Neutral V_Sn (site 1 of 3) in Sn₃Ge₂SiN₈ (space group #6) (28 atoms per supercell) was studied in PBE+D3(BJ), where its net spin moment of the cell equals 4 μB and its largest spin moment on one atom equals 0.606 μB.

Within GGA-PBEsol, neutral V_Ti in HfZrTi₂O₈ (space group #21) (36 atoms per supercell) is found to have a net spin moment of the cell of 2 μB.

Within r²SCAN, As substituting for S (site 2 of 3) in Sn4S7Se (space group R3m) (7.14% As) (remark: doubtful) is found to have a net spin moment of the cell of 0.333 μB and a largest spin moment on one atom of 0.095 μB.

Within r²SCAN, neutral V_In in InGa₂P₃ (space group #186) (36 atoms per supercell) (remark: doubtful) is found to have a net spin moment of the cell of 1.02 μB.

Within GGA-PBEsol, Bi_Sn in BaSnF₆ (space group #148) (1 out of 4) is found to have a net spin moment of the cell of 0.998 μB and a largest spin moment on one atom of 0.235 μB.

Neutral V_Sb in Na3As-type Na₃Sb (24 atoms per supercell) was studied in GGA-PBE (remark: doubtful: the moment doesn't fit the electron count, so bands are partly filled on this k-mesh), where its net spin moment of the cell equals 0.504 μB and its largest spin moment on one atom equals 0.006 μB.

Ga_Zn (site 4 of 5) in 15R-ZnS (space group #160) (1 out of 20) was studied in r²SCAN (remark: doubtful: the moment doesn't fit the electron count, so bands are partly filled on this k-mesh), where its net spin moment of the cell equals 0.778 μB and its largest spin moment on one atom equals 0.181 μB.

Neutral V_K in monoclinic KO₃Cl (space group #11) (40 atoms per supercell) was studied in PBE+rVV10L, where its net spin moment of the cell equals 1 μB and its largest spin moment on one atom equals 0.059 μB.

Within rSCAN, a neutral Ga vacancy (site 1 of 2) in In2GaN3 (space group P3m1) (36-atom cell) is found to have a net spin moment of the cell of 2.943 μB and a largest spin moment on one atom of 0.494 μB.

Neutral V_Zr in HfZrSi₂O₈ (space group #119) (48 atoms per supercell) was studied in GGA-PBE, where its net spin moment of the cell equals 3.997 μB and its largest spin moment on one atom equals 0.266 μB.

Neutral V_Zr (4-fold site) in Zr₃GeO₈ (space group #121) (24 atoms per supercell) was studied in GGA-PBEsol, where its net spin moment of the cell equals 4 μB and its largest spin moment on one atom equals 0.411 μB.

Within GGA-PBE, Sn_As (site 1 of 3) in In₂Ga₂PAs₃ (space group #160) (1 out of 12) (remark: doubtful: the moment doesn't fit the electron count, so bands are partly filled on this k-mesh) is found to have a net spin moment of the cell of 0.669 μB and a largest spin moment on one atom of 0.142 μB.

A neutral Ti vacancy in Ti6AgAu (space group Fm-3m) (32-atom cell) was studied in r²SCAN (remark: doubtful), where its net spin moment of the cell equals 26.48 μB.

Mn substituting for Co in Co2NiSi6 (space group P-3m1) (25% Mn) was studied in GGA-PBE (remark: doubtful), where its net spin moment of the cell equals 1.393 μB.

Within GGA-PBEsol, neutral V_Cd in CdHfO₃ (space group #161) (70 atoms per supercell) (remark: doubtful: the moment doesn't fit the electron count, so bands are partly filled on this k-mesh) is found to have a net spin moment of the cell of 0.728 μB and a largest spin moment on one atom of 0.031 μB.

Neutral V_Zr in ordered Hf₀.₅Zr₀.₅O₂ (space group #115) (24 atoms per supercell) was studied in WC, where its net spin moment of the cell equals 4 μB and its largest spin moment on one atom equals 0.413 μB.

Within GGA-PBEsol, Ge_B in AlBN₂ (space group #156) (1 out of 9) is found to have a net spin moment of the cell of 0.968 μB and a largest spin moment on one atom of 0.208 μB.

Within r²SCAN, neutral V_O (next to 4 Zr) in ordered Hf₀.₂Zr₀.₈O₂ (space group #87) (45 atoms per supercell) is found to have a net spin moment of the cell of 2 μB and a largest spin moment on one atom of 0.122 μB.

Within GGA-PBE, neutral Mn_Bi (6-fold site) in MnBi₂Se₄ (space group #2) (28 atoms per supercell) (remark: not the ground state) is found to have a net spin moment of the cell of 24 μB and a largest spin moment on one atom of 4.602 μB.

W_Al in corundum (Al₂O₃) (1 out of 16) was studied in GGA-PBEsol, where its net spin moment of the cell equals 3 μB and its largest spin moment on one atom equals 2.038 μB.

Ag substituting for Na in NaMo3S3 (space group P63/m) (1 in 4) was studied in LDA, where its net spin moment of the cell equals 0.000 μB and its largest spin moment on one atom equals 0.000 μB.

Within PBE+D3(BJ), Sb_Se in In₄Te₂SeS (space group #156) (1 out of 4) (remark: doubtful) is found to have a net spin moment of the cell of 0.179 μB and a largest spin moment on one atom of 0.027 μB.

Within GGA-PBEsol, neutral Ga_P in Ga₃AlPAs₃ (space group #6) (32 atoms per supercell) (remark: doubtful) is found to have a net spin moment of the cell of 0.295 μB and a largest spin moment on one atom of 0.046 μB.

O_N (site 2 of 7) in Y₃Sc₂Al₂N₇ (space group #160) (1 out of 21) was studied in GGA-PBEsol (remark: doubtful), where its net spin moment of the cell equals 0.002 μB and its largest spin moment on one atom equals 0.000 μB.